Relaxed structures from a DFT study of Al(N(CH3)2)2(acac) adsorbed on Al-terminated NiAl(100)

They can include metastable forms and reference structures, such as a clean host or a free molecule. Learned potentials proposed many of the starting structures, and made any amorphous part.

A slab (Al73C9H19N2Ni54O2), relaxed in rev-vdW-DF2 with the first 72 atoms held:
159
Lattice="12.2214 0 0 0 12.2214 0 0 0 27.5" pbc="T T F"
Al 2.037 0 6
Al 6.111 0 6
Al 10.184 0 6
Al 0 2.037 6
Al 4.074 2.037 6
Al 8.148 2.037 6
Al 2.037 4.074 6
Al 6.111 4.074 6
Al 10.184 4.074 6
Al 0 6.111 6
Al 4.074 6.111 6
Al 8.148 6.111 6
Al 2.037 8.148 6
Al 6.111 8.148 6
Al 10.184 8.148 6
Al 0 10.184 6
Al 4.074 10.184 6
Al 8.148 10.184 6
Ni 0 0 7.44
Ni 4.074 0 7.44
Ni 8.148 0 7.44
Ni 2.037 2.037 7.44
Ni 6.111 2.037 7.44
Ni 10.184 2.037 7.44
Ni 0 4.074 7.44
Ni 4.074 4.074 7.44
Ni 8.148 4.074 7.44
Ni 2.037 6.111 7.44
Ni 6.111 6.111 7.44
Ni 10.184 6.111 7.44
Ni 0 8.148 7.44
Ni 4.074 8.148 7.44
Ni 8.148 8.148 7.44
Ni 2.037 10.184 7.44
Ni 6.111 10.184 7.44
Ni 10.184 10.184 7.44
Al 2.037 0 8.881
Al 6.111 0 8.881
Al 10.184 0 8.881
Al 0 2.037 8.881
Al 4.074 2.037 8.881
Al 8.148 2.037 8.881
Al 2.037 4.074 8.881
Al 6.111 4.074 8.881
Al 10.184 4.074 8.881
Al 0 6.111 8.881
Al 4.074 6.111 8.881
Al 8.148 6.111 8.881
Al 2.037 8.148 8.881
Al 6.111 8.148 8.881
Al 10.184 8.148 8.881
Al 0 10.184 8.881
Al 4.074 10.184 8.881
Al 8.148 10.184 8.881
Ni 0 0 10.321
Ni 4.074 0 10.321
Ni 8.148 0 10.321
Ni 2.037 2.037 10.321
Ni 6.111 2.037 10.321
Ni 10.184 2.037 10.321
Ni 0 4.074 10.321
Ni 4.074 4.074 10.321
Ni 8.148 4.074 10.321
Ni 2.037 6.111 10.321
Ni 6.111 6.111 10.321
Ni 10.184 6.111 10.321
Ni 0 8.148 10.321
Ni 4.074 8.148 10.321
Ni 8.148 8.148 10.321
Ni 2.037 10.184 10.321
Ni 6.111 10.184 10.321
Ni 10.184 10.184 10.321
Al 6.133 4.089 11.744
Al 2.058 0 11.769
Al 0.001 2.042 11.779
Al 4.082 2.021 11.772
Al 8.176 2.038 11.78
Al 2.033 4.078 11.755
Al 10.196 4.051 11.781
Al 8.146 6.098 11.759
Al 12.215 6.095 11.776
Al 4.079 6.151 11.767
Al 10.173 8.142 11.762
Al 2.037 8.166 11.791
Al 6.078 8.173 11.789
Al 4.068 10.192 11.811
Al 8.123 10.185 11.787
Al 12.219 10.169 11.773
Al 6.1 12.208 11.792
Al 10.182 12.208 11.761
Ni 4.119 4.109 13.146
Ni 8.116 8.125 13.15
Ni 2.041 2.079 13.224
Ni 6.148 2.086 13.176
Ni 2.033 6.1 13.171
Ni 6.118 6.109 13.231
Ni 10.177 6.062 13.206
Ni 12.158 8.126 13.245
Ni 0.007 12.198 13.206
Ni 8.157 12.218 13.222
Ni 10.228 2.022 13.311
Ni 0.007 4.058 13.333
Ni 8.16 4.081 13.255
Ni 10.174 10.136 13.339
Ni 2.033 10.222 13.343
Ni 4.066 8.208 13.356
Ni 6.013 10.203 13.413
Ni 4.093 12.191 13.383
Al 2.029 0.116 14.569
Al 6.168 0.1 14.617
Al 4.114 2.11 14.582
Al 2.115 4.106 14.593
Al 6.112 4.083 14.616
Al 4.062 6.108 14.605
Al 8.146 6.121 14.639
Al 1.972 8.082 14.591
Al 6.146 8.109 14.641
Al 10.109 8.061 14.607
Al 0.001 10.141 14.615
Al 8.109 10.147 14.607
Al 10.19 12.195 14.564
Al 0.034 2.012 14.675
Al 8.163 2.04 14.656
Al 10.174 4.072 14.656
Al 0.002 6.108 14.653
Al 3.969 10.189 14.816
O 1.683 0.307 16.424
O 0.088 10.405 16.512
C 0.477 1.198 16.594
N 3.595 10.32 16.816
C 11.519 0.418 17.01
C 11.31 11.29 17.002
H 4.309 0.106 17.074
H 3.188 8.236 17.106
H 9.813 9.749 17.114
Al 1.749 10.902 17.228
H 1.727 2.829 17.278
H 5.535 11.055 17.343
H 4.886 8.706 17.375
H 10.717 1.014 17.46
C 3.838 9.025 17.517
C 4.474 11.324 17.492
C 0.843 2.267 17.616
H 0.013 2.983 17.724
C 10.192 10.6 17.705
H 9.361 11.294 17.898
H 1.059 1.833 18.608
H 3.636 9.134 18.595
H 4.275 11.341 18.576
H 10.553 10.2 18.667
H 0.529 8.864 18.787
N 1.492 10.738 19.004
H 2.43 0.316 19.593
C 0.914 9.534 19.573
C 1.984 11.632 20.031
H 1.653 8.956 20.169
H 0.071 9.767 20.257
H 2.756 11.155 20.673
H 1.167 11.961 20.707

A slab (Al73C9H19N2Ni54O2), relaxed in rev-vdW-DF2 with the first 72 atoms held:
159
Lattice="12.2214 0 0 0 12.2214 0 0 0 27.5" pbc="T T F"
Al 2.037 0 6
Al 6.111 0 6
Al 10.184 0 6
Al 0 2.037 6
Al 4.074 2.037 6
Al 8.148 2.037 6
Al 2.037 4.074 6
Al 6.111 4.074 6
Al 10.184 4.074 6
Al 0 6.111 6
Al 4.074 6.111 6
Al 8.148 6.111 6
Al 2.037 8.148 6
Al 6.111 8.148 6
Al 10.184 8.148 6
Al 0 10.184 6
Al 4.074 10.184 6
Al 8.148 10.184 6
Ni 0 0 7.44
Ni 4.074 0 7.44
Ni 8.148 0 7.44
Ni 2.037 2.037 7.44
Ni 6.111 2.037 7.44
Ni 10.184 2.037 7.44
Ni 0 4.074 7.44
Ni 4.074 4.074 7.44
Ni 8.148 4.074 7.44
Ni 2.037 6.111 7.44
Ni 6.111 6.111 7.44
Ni 10.184 6.111 7.44
Ni 0 8.148 7.44
Ni 4.074 8.148 7.44
Ni 8.148 8.148 7.44
Ni 2.037 10.184 7.44
Ni 6.111 10.184 7.44
Ni 10.184 10.184 7.44
Al 2.037 0 8.881
Al 6.111 0 8.881
Al 10.184 0 8.881
Al 0 2.037 8.881
Al 4.074 2.037 8.881
Al 8.148 2.037 8.881
Al 2.037 4.074 8.881
Al 6.111 4.074 8.881
Al 10.184 4.074 8.881
Al 0 6.111 8.881
Al 4.074 6.111 8.881
Al 8.148 6.111 8.881
Al 2.037 8.148 8.881
Al 6.111 8.148 8.881
Al 10.184 8.148 8.881
Al 0 10.184 8.881
Al 4.074 10.184 8.881
Al 8.148 10.184 8.881
Ni 0 0 10.321
Ni 4.074 0 10.321
Ni 8.148 0 10.321
Ni 2.037 2.037 10.321
Ni 6.111 2.037 10.321
Ni 10.184 2.037 10.321
Ni 0 4.074 10.321
Ni 4.074 4.074 10.321
Ni 8.148 4.074 10.321
Ni 2.037 6.111 10.321
Ni 6.111 6.111 10.321
Ni 10.184 6.111 10.321
Ni 0 8.148 10.321
Ni 4.074 8.148 10.321
Ni 8.148 8.148 10.321
Ni 2.037 10.184 10.321
Ni 6.111 10.184 10.321
Ni 10.184 10.184 10.321
Al 6.133 0.015 11.744
Al 2.033 0.004 11.755
Al 8.146 2.025 11.759
Al 12.215 2.022 11.776
Al 4.079 2.078 11.767
Al 2.037 4.093 11.791
Al 6.078 4.099 11.79
Al 10.173 4.068 11.762
Al 4.068 6.118 11.811
Al 8.123 6.112 11.788
Al 12.219 6.095 11.773
Al 2.057 8.147 11.769
Al 6.1 8.134 11.792
Al 10.182 8.134 11.761
Al 0.001 10.19 11.779
Al 4.082 10.168 11.772
Al 8.176 10.185 11.78
Al 10.196 12.199 11.781
Ni 4.119 0.035 13.146
Ni 2.033 2.026 13.17
Ni 6.118 2.036 13.231
Ni 10.177 1.988 13.206
Ni 8.116 4.051 13.15
Ni 12.158 4.054 13.246
Ni 0.007 8.124 13.206
Ni 8.157 8.144 13.222
Ni 2.04 10.227 13.223
Ni 6.148 10.234 13.176
Ni 8.16 0.007 13.255
Ni 2.032 6.149 13.344
Ni 10.175 6.062 13.34
Ni 10.227 10.169 13.31
Ni 0.007 12.206 13.332
Ni 4.066 4.135 13.356
Ni 6.012 6.13 13.414
Ni 4.093 8.117 13.383
Al 2.115 0.033 14.592
Al 6.112 0.009 14.616
Al 4.062 2.035 14.605
Al 8.146 2.047 14.639
Al 1.972 4.008 14.59
Al 6.146 4.036 14.642
Al 10.109 3.988 14.608
Al 0.002 6.068 14.618
Al 8.109 6.074 14.607
Al 10.189 8.122 14.564
Al 6.168 8.248 14.617
Al 2.029 8.265 14.569
Al 4.114 10.258 14.582
Al 0.002 2.034 14.653
Al 0.033 10.161 14.674
Al 8.162 10.188 14.657
Al 10.173 12.22 14.656
Al 3.967 6.116 14.817
O 1.683 8.461 16.423
O 0.091 6.335 16.516
C 0.476 9.351 16.594
N 3.592 6.247 16.817
C 11.312 7.219 17.005
C 11.518 8.569 17.011
H 3.175 4.164 17.107
H 9.813 5.679 17.113
H 4.314 8.252 17.076
Al 1.75 6.838 17.232
H 5.535 6.974 17.343
H 1.723 10.982 17.278
H 4.874 4.627 17.378
C 3.828 4.951 17.518
C 4.475 7.247 17.493
H 10.716 9.164 17.46
C 0.838 10.42 17.616
C 10.193 6.528 17.706
H 0.007 11.136 17.719
H 9.363 7.222 17.902
H 3.625 5.06 18.597
H 4.277 7.264 18.578
H 1.052 9.989 18.609
H 10.553 6.125 18.667
H 0.532 4.816 18.822
N 1.498 6.69 19.01
C 0.915 5.498 19.598
H 2.441 8.496 19.573
C 1.988 7.601 20.024
H 1.651 4.928 20.205
H 0.07 5.745 20.274
H 2.754 7.131 20.678
H 1.169 7.945 20.69

A slab (Al73C9H19N2Ni54O2), relaxed in rev-vdW-DF2 with the first 72 atoms held:
159
Lattice="12.2214 0 0 0 12.2214 0 0 0 27.5" pbc="T T F"
Al 2.037 0 6
Al 6.111 0 6
Al 10.184 0 6
Al 0 2.037 6
Al 4.074 2.037 6
Al 8.148 2.037 6
Al 2.037 4.074 6
Al 6.111 4.074 6
Al 10.184 4.074 6
Al 0 6.111 6
Al 4.074 6.111 6
Al 8.148 6.111 6
Al 2.037 8.148 6
Al 6.111 8.148 6
Al 10.184 8.148 6
Al 0 10.184 6
Al 4.074 10.184 6
Al 8.148 10.184 6
Ni 0 0 7.44
Ni 4.074 0 7.44
Ni 8.148 0 7.44
Ni 2.037 2.037 7.44
Ni 6.111 2.037 7.44
Ni 10.184 2.037 7.44
Ni 0 4.074 7.44
Ni 4.074 4.074 7.44
Ni 8.148 4.074 7.44
Ni 2.037 6.111 7.44
Ni 6.111 6.111 7.44
Ni 10.184 6.111 7.44
Ni 0 8.148 7.44
Ni 4.074 8.148 7.44
Ni 8.148 8.148 7.44
Ni 2.037 10.184 7.44
Ni 6.111 10.184 7.44
Ni 10.184 10.184 7.44
Al 2.037 0 8.881
Al 6.111 0 8.881
Al 10.184 0 8.881
Al 0 2.037 8.881
Al 4.074 2.037 8.881
Al 8.148 2.037 8.881
Al 2.037 4.074 8.881
Al 6.111 4.074 8.881
Al 10.184 4.074 8.881
Al 0 6.111 8.881
Al 4.074 6.111 8.881
Al 8.148 6.111 8.881
Al 2.037 8.148 8.881
Al 6.111 8.148 8.881
Al 10.184 8.148 8.881
Al 0 10.184 8.881
Al 4.074 10.184 8.881
Al 8.148 10.184 8.881
Ni 0 0 10.321
Ni 4.074 0 10.321
Ni 8.148 0 10.321
Ni 2.037 2.037 10.321
Ni 6.111 2.037 10.321
Ni 10.184 2.037 10.321
Ni 0 4.074 10.321
Ni 4.074 4.074 10.321
Ni 8.148 4.074 10.321
Ni 2.037 6.111 10.321
Ni 6.111 6.111 10.321
Ni 10.184 6.111 10.321
Ni 0 8.148 10.321
Ni 4.074 8.148 10.321
Ni 8.148 8.148 10.321
Ni 2.037 10.184 10.321
Ni 6.111 10.184 10.321
Ni 10.184 10.184 10.321
Al 4.074 2.041 11.745
Al 10.182 8.156 11.746
Al 2.039 0.004 11.773
Al 10.212 0.009 11.785
Al 8.158 2.028 11.772
Al 12.194 2.047 11.772
Al 2.012 4.104 11.764
Al 6.085 4.073 11.807
Al 10.159 4.069 11.783
Al 0.01 6.118 11.775
Al 4.075 6.121 11.8
Al 8.117 6.095 11.779
Al 6.104 8.104 11.782
Al 2.056 8.16 11.792
Al 0.015 10.22 11.778
Al 4.076 10.15 11.779
Al 8.175 10.178 11.751
Al 6.127 12.205 11.752
Ni 6.169 10.144 13.137
Ni 6.115 1.994 13.187
Ni 2.03 2.065 13.18
Ni 10.156 6.139 13.188
Ni 8.189 8.135 13.216
Ni 12.196 8.203 13.152
Ni 10.201 10.187 13.243
Ni 4.09 12.198 13.22
Ni 8.202 12.188 13.238
Ni 0.056 0.024 13.326
Ni 10.14 2.032 13.303
Ni 8.073 4.046 13.268
Ni 4.005 4.097 13.26
Ni 12.155 4.113 13.303
Ni 2.057 10.262 13.301
Ni 6.069 6.035 13.366
Ni 2.086 6.144 13.362
Ni 4.082 8.086 13.373
Al 4.115 2.004 14.514
Al 8.092 1.996 14.649
Al 12.214 2.068 14.586
Al 1.956 4.082 14.582
Al 10.112 4.112 14.616
Al 8.145 6.096 14.621
Al 12.179 6.199 14.581
Al 1.974 8.224 14.592
Al 6.178 8.16 14.592
Al 10.205 8.151 14.629
Al 4.164 10.176 14.593
Al 8.158 10.158 14.62
Al 6.147 12.153 14.573
Al 2.1 0.067 14.699
Al 0.003 10.191 14.657
Al 10.212 12.208 14.651
Al 6.052 3.953 14.778
Al 4.096 6.076 14.795
O 3.746 1.888 16.285
O 2.098 3.9 16.459
C 2.631 0.951 16.573
N 4.046 5.826 16.769
Al 3.975 3.738 16.892
C 1.431 1.662 17.037
C 1.172 3.001 17.007
H 1.971 6.274 17.016
H 11.802 4.452 17.137
H 6.156 5.677 17.061
H 4.003 11.627 17.232
H 5.493 7.324 17.283
H 3.07 7.664 17.27
C 5.296 6.246 17.447
C 2.944 6.573 17.423
H 0.682 1.04 17.538
C 3.115 12.161 17.608
C 0.064 3.671 17.751
H 2.331 11.416 17.814
H 5.774 1.937 18.084
H 11.523 2.948 18.069
H 5.22 6.067 18.532
H 2.945 6.395 18.511
H 3.388 0.442 18.552
N 4.318 3.363 18.639
H 0.474 4.17 18.647
C 5.411 2.47 18.976
H 6.277 3.012 19.416
H 2.893 4.606 19.577
H 5.1 1.708 19.722
C 3.792 4.018 19.813
H 4.522 4.7 20.307
H 3.498 3.273 20.582

A slab (Al73C9H19N2Ni54O2), relaxed in rev-vdW-DF2 with the first 72 atoms held:
159
Lattice="12.2214 0 0 0 12.2214 0 0 0 27.5" pbc="T T F"
Al 2.037 0 6
Al 6.111 0 6
Al 10.184 0 6
Al 0 2.037 6
Al 4.074 2.037 6
Al 8.148 2.037 6
Al 2.037 4.074 6
Al 6.111 4.074 6
Al 10.184 4.074 6
Al 0 6.111 6
Al 4.074 6.111 6
Al 8.148 6.111 6
Al 2.037 8.148 6
Al 6.111 8.148 6
Al 10.184 8.148 6
Al 0 10.184 6
Al 4.074 10.184 6
Al 8.148 10.184 6
Ni 0 0 7.44
Ni 4.074 0 7.44
Ni 8.148 0 7.44
Ni 2.037 2.037 7.44
Ni 6.111 2.037 7.44
Ni 10.184 2.037 7.44
Ni 0 4.074 7.44
Ni 4.074 4.074 7.44
Ni 8.148 4.074 7.44
Ni 2.037 6.111 7.44
Ni 6.111 6.111 7.44
Ni 10.184 6.111 7.44
Ni 0 8.148 7.44
Ni 4.074 8.148 7.44
Ni 8.148 8.148 7.44
Ni 2.037 10.184 7.44
Ni 6.111 10.184 7.44
Ni 10.184 10.184 7.44
Al 2.037 0 8.881
Al 6.111 0 8.881
Al 10.184 0 8.881
Al 0 2.037 8.881
Al 4.074 2.037 8.881
Al 8.148 2.037 8.881
Al 2.037 4.074 8.881
Al 6.111 4.074 8.881
Al 10.184 4.074 8.881
Al 0 6.111 8.881
Al 4.074 6.111 8.881
Al 8.148 6.111 8.881
Al 2.037 8.148 8.881
Al 6.111 8.148 8.881
Al 10.184 8.148 8.881
Al 0 10.184 8.881
Al 4.074 10.184 8.881
Al 8.148 10.184 8.881
Ni 0 0 10.321
Ni 4.074 0 10.321
Ni 8.148 0 10.321
Ni 2.037 2.037 10.321
Ni 6.111 2.037 10.321
Ni 10.184 2.037 10.321
Ni 0 4.074 10.321
Ni 4.074 4.074 10.321
Ni 8.148 4.074 10.321
Ni 2.037 6.111 10.321
Ni 6.111 6.111 10.321
Ni 10.184 6.111 10.321
Ni 0 8.148 10.321
Ni 4.074 8.148 10.321
Ni 8.148 8.148 10.321
Ni 2.037 10.184 10.321
Ni 6.111 10.184 10.321
Ni 10.184 10.184 10.321
Al 6.085 4.085 11.744
Al 4.077 6.1 11.748
Al 2.035 12.217 11.744
Al 6.122 0.001 11.767
Al 0.005 2.027 11.764
Al 8.143 2.031 11.756
Al 4.048 2.05 11.77
Al 2.026 4.047 11.777
Al 10.192 4.095 11.766
Al 12.208 6.096 11.789
Al 8.164 6.175 11.782
Al 2.025 8.139 11.762
Al 6.167 8.172 11.786
Al 4.097 10.182 11.758
Al 12.191 10.154 11.799
Al 10.168 12.185 11.783
Al 10.169 8.183 11.871
Al 8.193 10.171 11.865
Ni 4.065 0.011 13.139
Ni 8.111 4.12 13.101
Ni 6.071 2.09 13.205
Ni 10.207 2.06 13.207
Ni 2.069 6.063 13.159
Ni 6.095 6.125 13.169
Ni 4.114 8.14 13.154
Ni 0.014 12.209 13.19
Ni 8.101 0.027 13.315
Ni 1.993 2.03 13.322
Ni 12.21 3.975 13.287
Ni 4.059 4.07 13.267
Ni 10.181 6.114 13.324
Ni 0.002 8.098 13.343
Ni 2.096 10.158 13.258
Ni 6.132 10.196 13.297
Ni 8.196 8.223 13.535
Ni 10.129 10.085 13.771
Al 10.177 0.103 14.533
Al 8.119 2.137 14.547
Al 6.004 0.092 14.598
Al 6.113 4.108 14.618
Al 10.113 4.064 14.602
Al 0.084 5.998 14.597
Al 4.078 6.115 14.627
Al 8.079 6.056 14.602
Al 2.115 8.066 14.562
Al 6.057 8.109 14.628
Al 0.139 10.179 14.579
Al 4.104 10.187 14.617
Al 2.086 12.207 14.553
Al 4.058 2.031 14.651
Al 12.187 1.961 14.732
Al 2.043 4.073 14.664
Al 7.992 10.338 14.845
Al 10.29 7.974 14.86
O 10.545 0.057 16.341
Al 10.288 10.317 16.414
O 12.217 10.347 16.471
C 11.632 1.037 16.618
H 8.522 0.555 16.892
N 10.466 8.27 16.859
N 8.315 10.627 16.861
H 0.4 8.253 16.954
C 0.608 0.35 17.124
H 8.492 7.453 17.066
C 0.864 11.238 17.106
H 10.217 2.565 17.236
H 7.327 8.744 17.173
H 2.514 9.856 17.175
C 8.009 11.974 17.425
H 6.921 12.158 17.37
H 11.829 6.761 17.496
C 11.754 7.863 17.489
H 1.338 0.982 17.639
C 11.094 2.034 17.638
H 9.795 6.396 17.596
C 9.458 7.447 17.578
C 7.436 9.721 17.65
H 6.424 10.158 17.696
C 1.987 10.572 17.83
H 11.863 2.786 17.877
H 2.712 11.312 18.195
H 11.793 8.214 18.538
H 8.314 12.013 18.487
H 10.796 1.526 18.574
H 9.329 7.783 18.621
H 7.805 9.593 18.682
H 1.599 10.001 18.691
